Computed values

With HSE06, we obtain for the complex formed by C at the O position and C at the Al position in α-alumina (space group R3̄c, no. 167) (charge 0, spin 1/2, about C1 symmetry, nucleus: Al with 5 O at 1.84 to 2.00 Å and 1 C at 2.06 Å, 2.06 Å from the atom with the most spin) a quadrupole coupling eQVzz/h of ²⁷Al of -2.76 MHz, a field-gradient asymmetry η of 0.62, a net spin on the atom (in its Voronoi cell) of 0.046 electrons, a net s spin on the atom (in its PAW sphere) of 0.007 electrons, a net p spin on the atom (in its PAW sphere) of 0.016 electrons and a net d spin on the atom (in its PAW sphere) of 0.009 electrons.
With PBE0-D3(BJ)/SMD//B3LYP-D4, we obtain for the reaction in which H₂O₂ in water oxidizes the indium–phosphorus bond of the InP model cluster In(OH)₂(H₂O)-PH₂ (1 extra explicit H2O, 1 M etchant, multistep oxidation) (remark: this method missed its lab check; includes the metal's uptake of water; the metal may hold too few waters) a Gibbs energy of the reactant complex relative to the separated reactants (25 °C) of -9.4 kJ/mol, a Gibbs energy of the first transition state relative to the separated reactants (P-O forms, O-O breaks and H transfer, 25 °C) of 100.3 kJ/mol, a Gibbs energy of the first intermediate relative to the separated reactants (with the bond whole and no new group other than water on the metal after the oxidant has split, 25 °C) of -316.1 kJ/mol, a Gibbs energy of the second transition state relative to the separated reactants (In-O forms, 25 °C) of -304.8 kJ/mol, a Gibbs energy of the second intermediate relative to the separated reactants (with the bond whole and a new group other than water on the metal after the oxidant has split, 25 °C) of -311.6 kJ/mol and a Gibbs energy of the third intermediate relative to the separated reactants (with the bond whole and a new group other than water on the metal after the oxidant has split, 25 °C) of -287.4 kJ/mol.
With RPBE//rev-vdW-DF2, we obtain for AlF_ads + H_ads → Al_ads + HF_ads on the (100) surface of rhodium (remark: no saddle was found on the path; the top lies below the separated reactants or products) an energy of the proposed path's top above the separately adsorbed reactants of 1.99 eV.
With rev-vdW-DF2//r²SCAN+rVV10, we obtain for the reaction Si2H6 → SiH3* + SiH3* (dissociative adsorption) on bare Co(0001) (0.84 nm² cell) (remark: not checked against measurements) an adsorption energy before reaction (negative if bound) of -3.45 eV and a reaction energy (from the separated reactants to the product) of -3.22 eV.
With DD-RSH-CAM, we obtain for Ir at the Sr position in cubic strontium titanate (space group Pm3̄m, no. 221) a distance from the Ir atom to its nearest neighbour, O (charge 0) of 1.96 Å, a displacement of the Ir atom from the lattice site (charge 0) of 1.53 Å, a distance from the Ir atom to its nearest neighbour, O (charge -1) of 2.06 Å and a displacement of the Ir atom from the lattice site (charge -1) of 1.65 Å.
With harmonic transition-state theory on optB88-vdW//rev-vdW-DF2, we obtain for bond scission CH₂CO* → CH₂* + CO* on Si-terminated MnP-structure RhSi(011) (b < a < c) bearing 15.2 Si per nm² (slab cell with a surface area of 1.58 nm²) (remark: the same calculation in rev-vdW-DF2 missed its lab check on clean surfaces' barriers) a log10 of the forward rate constant in s⁻¹ (200 °C) of -5.9, a log10 of the forward rate constant in s⁻¹ (300 °C) of -2.5, a log10 of the forward rate constant in s⁻¹ (400 °C) of -0.1 and a log10 of the reaction probability per collision from the gas (300 °C) of -3.6.
Calculations on interstitial O near SiO₂ on the (0001) and (000-1) faces of 4H-SiC (0.7 Å into the amorphous SiO2 from interface 1, the Si face, (0001), of 4H-SiC against SiO2, bonded to 1 C + 1 Si at charge +2, bonded to 1 Si at charge -2) with r²SCAN (remark: one site in one model; one charge is only metastable; the same calculation in HSE06 missed its lab check) yield a transition level above valence band of 4H-SiC (0/-1) of 3.18 eV, a transition level above valence band of 4H-SiC (0/-2) of 3.03 eV and a transition level above valence band of 4H-SiC (-1/-2) of 2.88 eV.
With RPBE, we obtain for Ga at the Mo(110)/TiN(111) coincidence interface with N-terminated TiN (one solute atom per 0.98 nm², with TiN strained 0.2% and -2.7% to fit a 14:13 surface-cell match at 0.8° rotation) (remark: not checked against measurements; an idealized interface, with no sites tried inside the TiN) a segregation energy from a substitutional site in bulk Mo (negative if bound) (most stable site) of -0.24 eV.